DFT results

Sr6CuRu2O12 in C2/m / r2SCAN+U / energy above the convex hull: 0.0 meV per atom / density: 5.63 g/cc
rubidium bismuth neptunium oxide Rb2BiNpO6 in Fm-3m / r²SCAN / highest nuclear quadrupole resonance frequency of oxygen: 1.17 MHz
iron neptunium iodide FeNpI6 in P-31m / r2SCAN+U+rVV10 / electron effective mass mn* (density of states): 4.2 m0 / NC (300 K): 2.1e+20 cm^-3 / splitting between the lowest CB and the next like-spin CB: 0.00 eV / energy of the opposite-spin conduction band minimum above the CBM: 0.82 eV / hole effective mass: 3.3 m0 / hole density-of-states effective mass: 3.3 m0
Mg2Pd5As2 in P4/mmm / r²SCAN / stiffness coefficient c11: 167 GPa / stiffness coefficient c12: 53.2 GPa / stiffness coefficient c13: 123 GPa / stiffness coefficient c33: 160 GPa / stiffness coefficient c44: 6.3 GPa / stiffness coefficient c66: 6.6 GPa
škáchaite (CaCo(CO3)2) / r2SCAN+U / volume: 10.7 Å^3/atom
Mo2FePt in P4/mmm / r²SCAN / magnitude of the Fe spin magnetic moment with spin-orbit coupling: 2.23 μ_B
MnGaAl3 in Imma / r²SCAN (remark: metallic, and in good metals electrons carry most of the heat) / Pugh's ductility index (B/G): 1.67 / longitudinal sound velocity: 5.92 km/s / transverse elastic wave velocity vt: 3.41 km/s / average elastic wave velocity vm: 3.79 km/s / Debye temperature TD: 450 K / κL,min: 1.1 W/mK
Cs2EuCl4 in I4/mmm / r2SCAN+rVV10 shifted to the HSE06 gap / refractive index in the long-wavelength limit: 1.61 / ε_inf: 2.58 / refractive index at 589 nm: 1.64 / optical anisotropy Δn in the long-wavelength limit: 0.013 / optical birefringence at 589 nm: 0.025 / Abbe number: 20
intermetallic MoCrRh2 in I4/mmm / r²SCAN / CIELAB lightness: 85 / CIELAB a*: -2 / b* value: -2 / CIELAB chroma C*: 2
SrYInCl6 in P-31c / r2SCAN+rVV10 / average Bader charge of Sr: 1.63 e / average Bader charge of Y: 2.18 e / average Bader charge of In: 0.84 e / average Bader charge of Cl: -0.78 e
CoRuAs6 in C2/m / r²SCAN / average Bader charge of Co: 0.15 e / average Bader charge of Ru: -0.02 e / average Bader charge of As: -0.02 e
silver magnesium indium selenide Ag2MgInSe4 in I-4 / r2SCAN+rVV10 / volume: 26.7 Å^3/atom
intermetallic NiCuBi2 in P-3m1 / r²SCAN / DOS(EF): 0.39 per eV per atom
bismuth ruthenium oxide BiRuO4 in Pc / r²SCAN / valence-band separation Ev1 − Ev2 within the VBM spin channel: 0.07 eV
SrHgBr4 in I41/a / r2SCAN+rVV10 / effective mass of conduction electrons within the a–b plane: 0.33 m0 / me* along c: 0.51 m0
intermetallic Sc2CuAl3 in P63/mmc / r²SCAN / bulk modulus K: 100 GPa
orthorhombic MoF6 / HSE06 / calculated Eg: 5.85 eV
intermetallic Hf2Ni7 in C2/m / r²SCAN / reflectivity (450 nm): 52 % / reflectivity (550 nm): 59 % / reflectivity (633 nm): 63 % / reflectivity (650 nm): 63 %
TlAgMgF6 in P42nm / r²SCAN / energy offset between the first and second valence bands: 0.00 eV
strontium indium germanide Sr2In3Ge in Cm / r²SCAN / PDOS(EF) of strontium 4d orbitals per eV per atom of Sr: 0.37 / PDOS(EF) of indium 5s orbitals per eV per atom of In: 0.060 / PDOS(EF) of indium 5p orbitals per eV per atom of In: 0.26 / PDOS(EF) of germanium 4s orbitals per eV per atom of Ge: 0.072 / PDOS(EF) of germanium 4p orbitals per eV per atom of Ge: 0.28
InMo6Te6 in C2/m / r2SCAN+rVV10 / E_f: -0.25 eV atom⁻¹
barium yttrium tin oxide Ba2YSnO6 in Fm-3m / r²SCAN / PDOS(EF) of barium 5d orbitals per eV per atom of Ba: 0.046 / PDOS(EF) of yttrium 4d orbitals per eV per atom of Y: 0.016 / PDOS(EF) of tin 5s orbitals per eV per atom of Sn: 0.00 / PDOS(EF) of tin 5p orbitals per eV per atom of Sn: 0.010 / PDOS(EF) of oxygen 2p orbitals per eV per atom of O: 0.82
intermetallic VFe3Ni4 in I4/mmm / r²SCAN (remark: metallic, and in good metals electrons carry most of the heat) / Pugh's ductility index (B/G): 1.98 / longitudinal sound velocity: 6.21 km/s / transverse elastic wave velocity vt: 3.41 km/s / average elastic wave velocity vm: 3.80 km/s / Debye temperature TD: 505 K / κL,min: 1.4 W/mK
Fr3YF7 in Cm / r2SCAN with spin–orbit coupling / magnetocrystalline anisotropy constant: 0.0063 MJ/m³ / magnetic anisotropy energy (MAE): 0.0052 meV per magnetic atom